Computed values

With DFT-r2SCAN, we obtain for the (5 1 0) surface of Ag-Au compound Ag3Au7 [No. 12] a specific surface energy of 0.90 J/m2.
Calculations on the (1 0 1) surface of Sr-Pd-Cu compound SrPdCu [No. 74] with DFT-r2SCAN yield a specific surface energy of 0.74 J/m2.
Calculations on the (001) surface of BaLaCuSe3 [Pnma] with r2SCAN+rVV10 yield a specific surface energy of 0.71 J/m2.
Calculations on the (10-11) surface of Ba-Sn compound Ba3Sn2 [No. 148] with DFT-r2SCAN yield a specific surface energy of 0.48 J/m2.
With DFT-PBEsol, we obtain for the (10-11) surface of Th-Tc compound Th5Tc3 [No. 193] a specific surface energy of 1.26 J/m2.
Calculations on the (11-1) surface of Cd2Si2SbP3 [C2] with r2SCAN+rVV10 yield a specific surface energy of 0.80 J/m2.
With DFT-r2SCAN, we obtain for the (1 1 0) surface of molybdenum zinc nitride Mo3Zn3N [No. 227] a specific surface energy of 2.20 J/m2.
With DFT-r2SCAN, we obtain for the (01-2) surface of BaGa2SiSe6 [P1] a specific surface energy of 0.46 J/m2.